## monoclinic HfO2 in No. 14, pair made of W substituting for Hf and a Hf vacancy, spin-polarized, total moment 1 μB at charge state -1 and 0 μB at charge state -2
HSE06 results
remark: one charge is never the lowest (negative U); such energies were too low in their lab check
Eem^vert (e⁻ capture, initial q = -1): 2.65 eV

## wurtzite AlN in No. 186, pair made of Mg substituting for Al and Zr substituting for Al, charge -1, spin 1/2, about Cs symmetry, nucleus: Zr with 5 N at 1.99 to 2.73 Å, part of the defect and with the most spin
PBEsol on HSE06 geometries results
remark: hardly checked against measurements for such a metal; much of the isotropic part may be the PAW potential's error; the isotropic part is numerically unsure by about 3 MHz; the orbital term is left out, and may be large; the isotropic part lacks core polarization
isotropic hyperfine parameter a for zirconium-91: 70.0 MHz